First-principles data

compound, case, theory, remark, result
Zn substituting for Ga or In at the In0.5Ga0.5As/InP(001) interface, 0.72 × 10¹⁴ atoms per square centimeter, r²SCAN, -, segregation energy (from the interior of InP) -0.16 eV; segregation energy (from the interior of In0.5Ga0.5As) 0.04 eV
As substituting for Si at the TiN(111)/Si(111) interface, 0.65 × 10¹⁴ atoms per square centimeter, r²SCAN, the reference site may not be converged; an idealized interface; this method failed its lab check, segregation energy (from the interior of Si) -0.53 eV